GGA-PBEsol predicts that the (0001) surface of ilmenite CdSnO3 [R-3] (15.0 Å film) has an electron affinity of 5.00 eV.

GGA-PBEsol predicts that the In3NPAs (11-20) surface [P3m1] (4.0 Å thick layer) has a computed band gap of 1.55 eV.

GGA-PBEsol predicts that L11 PtCu [R-3m] has a lattice constant a of 2.704 Å and a lattice constant c of 12.71 Å. Measurements on it find a = 2.7, c = 12.9 Å (L1_1 (rhombohedral, ordered)).

r²SCAN gives neutral indium on the aluminum site (next to 4 As) in In4Al2As5Sb [Cm] (36-atom supercell, referenced to the pure elements) a formation energy of 0.41 eV.

WC gives a neutral S-on-Al antisite in Al2CS [R-3m] (28-atom cell) a density of states within about 0.4 eV of the Fermi level of 0.093 states/eV per atom.

r²SCAN predicts that the cotunnite-type barium dihydride (1 0 0) surface (6.6 Å thick layer) has a surface energy of 0.44 J/m².

SevenNet-l3i5 (machine-learned potential) predicts that Co2NiSn2S2 [C2/m] has a formation energy of -0.38 eV per atom.

PET-OMAD-S (machine-learned potential) gives chalcopyrite silver aluminum ditelluride a formation energy of -0.28 eV per atom.

r²SCAN gives the (100) surface of D022 VNi3 [I4/mmm] (7.1 Å film) a surface energy of 2.98 J/m².

MACE-MPA-0 (machine-learned potential) predicts that a neutral iridium monovacancy in CsCl-type AlIr (32-atom host supercell, Ir-rich regime) has a formation energy of 1.65 eV.

GGA-PBEsol predicts that Y3ScIn4Al4N12 [P3m1] has an elastic constant C33 of 391.3 GPa, an elastic constant C44 of 94.85 GPa, a highest zone-centre vibration of the computed cell of 644.0 cm⁻¹, an energy of mixing from ScInAlN3 and YInAlN3 in the P3m1 structure of 6.578 meV/atom, a Poisson's ratio (Hill average) of 0.286 and a longitudinal speed of sound in a polycrystal of 7.165 km/s.

HSE06@PBE predicts that the (110) surface of CaGeN2 [I-42d] (3.8 Å film) has an electron affinity of 2.47 eV.